DFT results

Q: What does DD-RSH-CAM give for a Pt dopant on a C site (Pt_C) in 3C-SiC (F-43m)?
A: The nearest-neighbour distance d_NN of Pt (neighbour: Si), charge +2 is 2.23 angstrom, the displacement of Pt from the lattice site in charge state +2 is 0.00 angstrom, the nearest-neighbour distance d_NN of Pt (neighbour: Si), charge +1 is 2.24 angstrom, the displacement of Pt from the lattice site in charge state +1 is 0.25 angstrom, the nearest-neighbour distance d_NN of Pt (neighbour: Si), charge 0 is 2.25 angstrom and the displacement of Pt from the lattice site in charge state 0 is 0.42 angstrom.

Task: estimate the HSE06 result for a Pt dopant on a Ge site (Pt_Ge) in zinc-blende GeSi.
Answer: nearest-neighbour distance d_NN of Pt (neighbour: Si), charge +1 2.35 angstrom, displacement of Pt from the lattice site in charge state +1 0.07 angstrom, nearest-neighbour distance d_NN of Pt (neighbour: Si), charge 0 2.31 angstrom, displacement of Pt from the lattice site in charge state 0 0.22 angstrom, nearest-neighbour distance d_NN of Pt (neighbour: Si), charge -1 2.30 angstrom and displacement of Pt from the lattice site in charge state -1 0.19 angstrom